Crystal & Space group & System & Method & Remark & Result \\
\hline
the reaction CH3C(CH2)CH3* → CH3C(CH2)CH2* + H* on Al/Ni-terminated NiAl(110) & - & - & RPBE//rev-vdW-DF2 & the reactant is unbound in this method, so this means little & activation barrier relative to the adsorbed reactant 1.16 eV \\
S_i (intralayer) in free-standing monolayer 1T-PtS$_2$ & - & - & HSE06 & a further charge may be stable & preferred charge state when the Fermi level lies at the middle of the band gap 0.00 e; most positive stable charge state 1 e; stable charge state, min. -1 e \\
nickel palladium arsenide NiPdAs & P$\bar{6}$2m, #189 & after r2SCAN structural relaxation & PBEsol & - & ballistic conductance per unit area across the (0001) plane 0.604 ×10¹⁵ S/m²; ballistic conductance per unit area across the (10$\bar{1}$0) plane 0.587 ×10¹⁵ S/m²; ballistic conductance per unit area across the (11$\bar{2}$0) plane 0.607 ×10¹⁵ S/m²; ballistic conductance per unit area across the (10$\bar{1}$1) plane 0.593 ×10¹⁵ S/m² \\
Ru-Al compound RuAl & Pm$\bar{3}$m, #221 & under uniaxial tension along [221], all other stress components relaxed & r²SCAN & run without spin, though a magnetic state lies lower at the highest stress & tensile stress (true) at 1% extension 3.10 GPa; tensile stress (true) at 2.5% extension 7.34 GPa; tensile stress (true) at 5% extension 13.4 GPa; tensile stress (true) at 7.5% extension 18.2 GPa; tensile stress (true) at 10% extension 21.9 GPa; tensile stress (true) at 12.5% extension 24.5 GPa \\
Ir at an Ru site in a-Ru$_{37}$Ta$_{37}$N$_{26}$ & - & averaged over the different sites & PBEsol on r²SCAN geometries & not checked against measurements; a learned potential made the glass; only 2 sites gave a value; sites were chosen for an easy hop of the host's atom & ΔE‡ for the hop into a neighboring Ru vacancy 1.55 eV \\
amorphous oxide with a metal composition of In:Ga:Zn = 1:3:2 & - & In atom (bonded to 5 O at 2.06 to 2.55 Å), undefected host, quenched structure no. 3 & r²SCAN with semicore states & such values missed their lab check, which had only other elements; a learned potential made the glass; the sign means little, as η is near 1 & ¹¹⁵In nuclear quadrupole coupling constant (C_Q) 274 MHz \\
clean Mo(110) & - & full inhibitor layer of diethyl sulfide (bound by Et2S → C2H5S* + C2H5*), 1.54 nm² supercell, coverage of 2.6 molecules/nm² & r²SCAN+rVV10 & this method missed its lab check on layers' densities and losses & mean per-molecule reaction energy (ΔE) -3.48 eV; adsorption reaction energy of the weakest-bound molecule in the layer (negative = exothermic) -3.19 eV \\
rutile GeO$_2$ & P4$_2$/mnm, #136 & interstitial ruthenium atom, each chemical potential set to the energy per atom of the pure element & rev-vdW-DF2 with HSE06 band edges & a lower state may be missing; not checked against measurements & defect formation energy at mid-gap 4.46 eV; favoured charge state with the Fermi energy at the middle of the band gap 2 e \\
gas-phase reaction TeH(vinyl) → TeH2 + C2H2 & - & - & ωB97M-V//PBE0-D3(BJ) & not checked against measurements & ΔH$_{rxn}$ at 298 K 137.3 kJ/mol; reaction Gibbs free energy at 298 K and 1 bar 101 kJ/mol; reaction Gibbs free energy at 500 K and 1 bar 75 kJ/mol; reaction Gibbs free energy at 700 K and 1 bar 50 kJ/mol \\
bare Mo(110) versus methylated amorphous SiO2 (a model of SiOCH), with 2.8 Si-CH3 and 1.4 OH per nm² & - & initial uptake of tricarbonyl(trimethylenemethane)ruthenium after the inhibitor bis(dimethylamino)dimethylsilane (100 Pa; a full layer wherever it stays), precursor at 10 Pa & transition-state theory on optB88-vdW//r²SCAN+rVV10 (no better than guessing on published processes) & r2SCAN+rVV10 missed its lab check on sticking probabilities; first steps on ideal surfaces, not a film's selectivity; one patch of a glass that a learned potential made; the limits are for a further step that takes 1 s or no time; the slab may have a lower form; this approach missed its lab check on selectivity; uptake on Mo(110) may be too high; uptake on SiOCH may be too high & lower limit of log_10[R$_{uptake}$(Mo(110))/R$_{uptake}$(SiOCH)] at 150 °C 17.0; lower limit of log_10[R$_{uptake}$(Mo(110))/R$_{uptake}$(SiOCH)] at 250 °C 13.5; lower limit of log_10[R$_{uptake}$(Mo(110))/R$_{uptake}$(SiOCH)] at 350 °C 11.1; upper estimate of log10 of the uptake rate on Mo(110) relative to SiOCH at 150 °C 19.3; upper estimate of log10 of the uptake rate on Mo(110) relative to SiOCH at 250 °C 15.4; upper estimate of log10 of the uptake rate on Mo(110) relative to SiOCH at 350 °C 12.6 \\
clean MgO(100) & - & C atom (bonded to 2 H, C and Zn; one of 2 alike) of intact adsorbed ZnEt2, coverage 0.71 × 10¹⁴ cm⁻² & r²SCAN ΔSCF on r²SCAN+rVV10 geometries & its lab check passed, but had no case like this & C 1s BE (vs. E$_{vac}$ of the adsorbate-free surface, one-point calibration to experiment) 288.07 eV \\
the aqueous cleavage of the Si-O bond of Si(CH3)(OH)2-OSiH3 (a cluster model of a low-k organosilicate) by H2F3⁻ & - & 3 further explicit waters, etchant at 1 mol/L, associative path & PBE0-D3(BJ)/SMD//B3LYP-D4 & this method missed its lab check & Gibbs free energy of association of the separated reactants into the reactant complex at 25 °C 6.1 kJ/mol; Gibbs free energy of the first transition state (Si-F bond formation and H transfer) relative to the separated reactants at 25 °C 60.1 kJ/mol; Gibbs energy change from the separated reactants to the first intermediate (adduct) at 25 °C 36.4 kJ/mol; Gibbs free energy of the second transition state (H transfer) relative to the separated reactants at 25 °C 52.0 kJ/mol; ΔG of the second intermediate vs. separated reactants (adduct, 25 °C) 51.7 kJ/mol; G$_{rel}$ of TS3 (breaking Si···O bond, 2 H transfers, zero at separated reactants, 25 °C) 55.4 kJ/mol \\
amorphous oxide with a metal composition of In:Ga:Zn = 5:1:6 & - & Zn atom (bonded to 4 O; 2.78 Å from the defect) at interstitial H (charge +1; as a hydroxyl; nearest metals In at 2.5 Å, In at 2.7 Å, In at 2.7 Å, Zn at 2.8 Å and Zn at 3.0 Å) & r²SCAN & such values missed their lab check; a learned potential made the glass & ⁶⁷Zn quadrupole coupling C_Q (eQV_zz/h) 23.9 MHz; EFG asymmetry parameter η 0.31 \\
wurtzite ZnO with 25% Be on the cation sublattice & - & (0001) film, +3% epitaxial strain, one Zn$_{36}$Be$_{12}$O$_{48}$ SQS supercell, single-domain state & r²SCAN+rVV10 & not checked against measurements & piezoelectric tensor component e$_{33}$ 1.77 C/m²; piezoelectric tensor component e$_{31}$ -0.35 C/m²; piezoelectric tensor component e$_{15}$ -0.27 C/m²; e31,f -1.31 C/m² \\
gaseous CoCl & - & - & ωB97M-V//PBE0-D3(BJ) & - & spin multiplicity of the lowest-energy spin state 3 \\
gaseous CdF & - & name: cadmium monofluoride & PBE0-D3(BJ)//ωB97X-D3(BJ) & not checked against measurements & VIE 9.15 eV; IP_ad 9.06 eV; E(neutral) − E(anion) with both at the neutral equilibrium geometry 1.92 eV; adiabatic electron affinity E$_{ea}$ 2.06 eV; VDE (anion) 2.26 eV \\
gas-phase dipolar dissociation GaCl$_2$(OSiH$_3$) + e⁻ → GaCl$_2$⁻ + SiH$_3$O⁺ (rearranged) + e⁻ & - & - & B2GP-PLYP-D3(BJ)//ωB97X-D3(BJ) & not checked against measurements & thermochemical threshold E$_{th}$(0 K) 7.59 eV \\
gas-phase reaction e + CoOI$_2$ → CoOI⁺ + I + 2e with rearrangement of the fragment ion & - & - & r²SCAN-D4//ωB97X-D3(BJ) & not checked against measurements; includes a large, rough spin-orbit shift; a ground state's spin is unsure; an electronic state is unsure & thermochemical threshold E$_{th}$(0 K) 10.71 eV \\
clean Ru(0001) & - & C atom (bonded to H and 2 N, and to Ru of the surface) of intact adsorbed imidazole, coverage 0.99 × 10¹⁴ cm⁻² & r²SCAN on r²SCAN+rVV10 geometries & - & ground-state Bader charge of C 0.70 e; atoms-in-molecules (AIM) charge on C with the core vacancy present and its charge counted -0.40 e; increase in the adsorbate's Bader electron population with the core hole (an overestimate of the charge transfer) 0.87 \\
gaseous GaClBr⁻ & - & singlet, anion of: bromochlorogallium & ωB97X-D3(BJ) & - & zero-point energy 0.035 eV \\
amorphous phase of InGaZnO$_4$ (3 K/ps quench) & - & O atom (bonded to 1 In and 2 Ga; 3.67 Å from the defect) at an O vacancy (charge +2; the missing O was bonded to 1 In, 1 Ga and 2 Zn; nearest metals Zn at 2.1 Å, Zn at 2.3 Å, In at 2.5 Å, Zn at 3.0 Å and Ga at 3.1 Å) & LAK on r²SCAN geometries & such values missed their lab check; a learned potential made the glass; includes a lasting rearrangement of the glass & ¹⁷O NMR quadrupolar coupling parameter C_Q 4.98 MHz \\
F⁻ production by DEA to gas-phase GeF$_3$(NH$_2$) with GeF$_2$(NH$_2$) as the neutral fragment & - & - & r²SCAN-D4//ωB97X-D3(BJ) & not checked against measurements & thermochemical threshold E$_{th}$(0 K) 1.93 eV \\
gas-phase DEA channel Al(SiH$_3$)Cl + e⁻ → AlCl⁻ + SiH$_3$ & - & - & CCSD(T)//ωB97X-D3(BJ) & not checked against measurements & thermochemical threshold E$_{th}$(0 K) 0.84 eV \\
a 3-atom Mo cluster on bare rutile TiO2(110) & - & unreacted with the surface & rev-vdW-DF2 & the same calculation in r2SCAN+rVV10 missed its lab check; depends on the slab's thickness & energy of the heaped or upright form less the flat-lying form -0.19 eV \\